DFT results

At the rev-vdW-DF2 level, the band of the Mo-O stretch of O bonded to Mo and Si (mixed with the Si-O stretch of O bonded to Mo and Si; motion of the slab's own bonds; one mode per cell) at the reacting site after the step O-H* + MoO2Cl2 → O-MoO2Cl* + HCl on (OH + H)/Si(100)-(2×1) with one pair on every dimer and all pairs oriented alike along the row (1.2 nm² supercell) (remark: not checked against measurements; the product may have lower forms) shows an out-of-plane IR intensity per cell of 0.0 km/mol.